DFT results

crystal & system & functional & remark & C_Q (e²qQ/h) of ²H [MHz] & EFG tensor asymmetry \\
\hline
amorphous-phase InGaZnO4 & H atom (neighbours Zn at 1.80 Å (which has 3 O), Ga at 1.83 Å (4 O), In at 2.27 Å (5 O); nearest O at 2.53 and 2.53 Å) at an O vacancy holding one H (charge +1; as H on metal; the missing O was bonded to 1 In, 1 Ga and 1 Zn; nearest metals Zn at 1.9 Å, Ga at 2.0 Å, In at 2.2 Å, Ga at 2.6 Å and Ga at 2.9 Å) & LAK on r2SCAN geometries & such values missed their lab check, which had only other elements; a learned potential made the glass & 0.040 & 0.75 \\
In-Ga-Zn oxide (amorphous, 2:2:1 metal atomic ratio) & H atom (of a hydroxyl; nearest O at 0.994 and 1.72 Å; its O has Ga at 1.89 Å (which has 4 O), In at 2.17 Å (6 O)) at interstitial H (charge +1; as a hydroxyl; nearest metals Ga at 2.4 Å, In at 2.5 Å, Ga at 2.7 Å, Ga at 2.8 Å and In at 3.2 Å) & LAK on r2SCAN geometries & such values missed their lab check, which had only other elements; a learned potential made the glass & 0.205 & 0.10 \\
In-Ga-Zn oxide (amorphous, 4:2:3 metal atomic ratio) & H atom (neighbours Ga at 1.60 Å (which has 3 O), Zn at 1.96 Å (4 O); nearest O at 2.34 and 2.46 Å) at interstitial H (charge -1; as H on metal; nearest metals Ga at 1.6 Å, Zn at 2.0 Å, In at 2.7 Å, Zn at 3.0 Å and Zn at 3.3 Å) & LAK on r2SCAN geometries & such values missed their lab check, which had only other elements; a learned potential made the glass; usually not the lowest form at this charge & 0.061 & 0.43 \\
amorphous Ga-Zn oxide (Ga:Zn = 1:5) & H atom (neighbours Zn at 1.66 Å (which has 3 O), Zn at 1.78 Å (3 O), Zn at 2.01 Å (2 O); nearest O at 2.77 and 2.79 Å) at an O vacancy holding one H (charge -1; as H on metal; the missing O was bonded to 1 Ga and 3 Zn; nearest metals Zn at 1.4 Å, Zn at 1.9 Å, Zn at 2.0 Å, Ga at 2.3 Å and Zn at 3.3 Å) & r²SCAN & such values missed their lab check, which had only other elements; a learned potential made the glass; it may ionize in a larger cell; metals trap two of the electrons, and in HSE06 such forms are almost never as stable as charge +1 & 0.053 & 0.52 \\
In-Ga-Zn oxide (amorphous, 2:1:2 metal atomic ratio) & H atom (of a hydroxyl; nearest O at 0.987 and 1.73 Å; its O has In at 2.12 Å (which has 6 O), In at 2.20 Å (5 O), Zn at 2.27 Å (5 O)) at interstitial H (charge -1; as a hydroxyl; nearest metals Zn at 2.6 Å, In at 2.7 Å, In at 2.7 Å, In at 2.8 Å and Zn at 3.0 Å) & LAK on r2SCAN geometries & such values missed their lab check, which had only other elements; a learned potential made the glass; metals trap two of the electrons, and in HSE06 such forms are almost never as stable as charge +1; includes a lasting rearrangement of the glass & 0.221 & 0.05 \\
In-Ga-Zn oxide (amorphous, 5:1:6 metal atomic ratio) & H atom (neighbours In at 1.85 Å (which has 4 O), In at 2.00 Å (4 O), In at 2.39 Å (5 O); nearest O at 2.55 and 2.58 Å) at an O vacancy holding one H (charge -1; as H on metal; the missing O was bonded to 4 In; nearest metals In at 1.7 Å, In at 2.2 Å, In at 2.3 Å, In at 2.6 Å and In at 3.7 Å) & r²SCAN & such values missed their lab check, which had only other elements; a learned potential made the glass; it may ionize in a larger cell; metals trap two of the electrons, and in HSE06 such forms are almost never as stable as charge +1 & 0.053 & 0.24 \\
amorphous In-Ga oxide (In:Ga = 3:1) & H atom (of a hydroxyl; nearest O at 0.992 and 1.70 Å; its O has Ga at 1.86 Å (which has 4 O), In at 2.19 Å (6 O)) at an O vacancy holding two H (charge +2; as one H on metal and a hydroxyl; the missing O was bonded to 1 In and 2 Ga; nearest metals Ga at 1.7 Å, Ga at 2.2 Å, In at 2.4 Å, In at 3.2 Å and Ga at 3.4 Å) & r²SCAN & such values missed their lab check, which had only other elements; a learned potential made the glass; includes a lasting rearrangement of the glass & 0.216 & 0.05 \\
In-Ga-Zn oxide (amorphous, 10:1:1 metal atomic ratio) & H atom (neighbours In at 1.78 Å (which has 5 O), In at 1.98 Å (5 O); nearest O at 2.61 and 2.65 Å) at interstitial H (charge -1; as H on metal; nearest metals In at 1.8 Å, In at 2.0 Å, Ga at 3.2 Å, In at 3.3 Å and Zn at 3.5 Å) & HSE06 on r2SCAN geometries & such values missed their lab check, which had only other elements; a learned potential made the glass; usually not the lowest form at this charge & 0.071 & 0.19 \\